DFT results

| compound | system | method | remark | s-like net spin within the atom's PAW radius [electrons] | p-orbital spin population in the atom's PAW sphere [electrons] |
|---|---|---|---|---|---|
| amorphous InGaZnO4 of low density (5.53 g/cm³) | O atom (neighbours Ga at 1.91 Å (which has 4 O), Zn at 1.92 Å (2 O), Zn at 2.12 Å (4 O), In at 2.27 Å (6 O); 3.37 Å from the defect) at an O vacancy holding one H (charge 0; as H on metal; the missing O was bonded to 1 In and 2 Zn; nearest metals Zn at 1.5 Å, Zn at 2.2 Å, In at 2.3 Å, Ga at 3.0 Å and Zn at 3.4 Å) | LAK on r2SCAN geometries | a learned potential made the glass; it may ionize in a larger cell; this form is never the stable one in HSE06 | 0.006 | 0.037 |